Computed values

Q: What does DFT-r2SCAN give for brannerite-type ZnV2O6(201) surface [C2/m] (O-terminated, with O beneath, from the bulk band edges)?
A: The electron affinity (EA) is 6.05 eV.

Task: estimate the DFT-HSE06 result for the (105) surface of Mg5Se4S [Immm] (ending in Mg5Se4S over Mg5Se4S, from the bulk band edges).
Answer: electron affinity (EA) 2.77 eV

Task: estimate the DFT-HSE06 result for ordered Cd0.5Zn0.5SiAs2(110) surface [I-4] (As-terminated, with ZnSi beneath, from the bulk band edges).
Answer: electron affinity (EA) 3.78 eV

Task: estimate the DFT-r2SCAN result for double perovskite Ba2CaTeO6(100) surface (CaTeO4-terminated, with O beneath, from the bulk band edges).
Answer: electron affinity (EA) 1.44 eV

Task: estimate the DFT-r2SCAN result for CsCu5Se3(101) surface [Pmma] (Cu-terminated, with Se beneath, from the bulk band edges).
Answer: electron affinity (EA) 3.35 eV

Q: What does DFT-r2SCAN give for Hf2N2S(001) surface [Immm] (terminated by a half layer of S, with Hf beneath, from the bulk band edges)?
A: The electron affinity (EA) is 4.05 eV.

Task: estimate the r2SCAN+rVV10 result for RbSn2Br5(102) surface [I4/mcm] (Sn-terminated, with Br beneath, from the bulk band edges).
Answer: electron affinity (EA) 3.49 eV

Q: What does DFT-r2SCAN give for Ba2Si(101) surface [Pnma] (Ba-terminated, with Si beneath, from the bulk band edges)?
A: The electron affinity (EA) is 2.09 eV.

Q: What does r2SCAN+rVV10 give for the (10-1) surface of CaYCuTe3 [P21/m] (ending in Ca over Te, from the bulk band edges)?
A: The electron affinity (EA) is 3.28 eV.

Q: What does DFT-HSE06 give for the (100) surface of Cs2WO4 [Pnma] (ending in Cs over 3 O, W and CsO, from the bulk band edges)?
A: The electron affinity (EA) is 0.82 eV.

Task: estimate the r2SCAN+rVV10 result for BaCa2Sb2(10-11) surface [P-3m1] (Ca-terminated, with Sb beneath, from the bulk band edges).
Answer: electron affinity (EA) 2.15 eV

Q: What does r2SCAN+rVV10 give for Pb(AsF6)F(101) surface [P-1] (F-terminated, with Pb and F beneath, from the bulk band edges)?
A: The electron affinity (EA) is 3.31 eV.

Q: What does DFT-HSE06 give for the (001) surface of Ca4GeN4 [P21/c] (ending in Ca over N, from the bulk band edges)?
A: The electron affinity (EA) is 0.13 eV.

Q: What does DFT-r2SCAN give for orthorhombic BaSiO3(100) surface (SiO-terminated, with Ba2O4 beneath, from the bulk band edges)?
A: The electron affinity (EA) is 0.87 eV.

Task: estimate the DFT-r2SCAN result for reidite-type HfSiO4(101) surface (O-terminated, with Si, O, O and HfO beneath, from the bulk band edges).
Answer: electron affinity (EA) 3.00 eV

Q: What does DFT-r2SCAN give for ordered Mg0.75Zn0.25O(111) surface [P4/mmm] (terminated by a half layer of ZnO, with MgO beneath, from the bulk band edges)?
A: The electron affinity (EA) is 1.43 eV.

Q: What does r2SCAN+rVV10 give for SnGeS3(110) surface [P21/c] (Sn-terminated, with S beneath, from the bulk band edges)?
A: The electron affinity (EA) is 3.57 eV.

Q: What does DFT-r2SCAN give for the (10-2) surface of Cu5V2O10 [P21/c] (ending in Cu over O, from the bulk band edges)?
A: The electron affinity (EA) is 5.37 eV.

Q: What does r2SCAN+rVV10 give for ordered AlSb0.25As0.75(100) surface [P-43m] (terminated by a half layer of SbAs, with 2 Al beneath, from the bulk band edges)?
A: The electron affinity (EA) is 4.51 eV.

Q: What does DFT-HSE06 give for the (10-11) surface of Ba3(AsO4)2 [R-3m] (ending in half a plane of Ba over Ba and O, from the bulk band edges)?
A: The electron affinity (EA) is -0.68 eV.

Task: estimate the DFT-r2SCAN result for the (100) surface of Ca2ZrSi4O12 [P21/m] (ending in Ca over 4 O, 4 Si, 2 O, O, O, 4 O and Ca2Zr2, from the bulk band edges).
Answer: electron affinity (EA) 2.86 eV

Q: What does DFT-r2SCAN give for double perovskite Ba2ZnMoO6(100) surface (ZnMoO4-terminated, with O beneath, from the bulk band edges)?
A: The electron affinity (EA) is 4.44 eV.

Task: estimate the r2SCAN+U result for NaDyNiWO6(001) surface [P21] (terminated by a half layer of Na2O2, with 2 O beneath, from the bulk band edges) (remark: 4f levels left out).
Answer: electron affinity (EA) 1.74 eV

Task: estimate the DFT-r2SCAN result for SrSnS3(001) surface [Pnma] (S-terminated, with Sn beneath, from the bulk band edges).
Answer: electron affinity (EA) 5.90 eV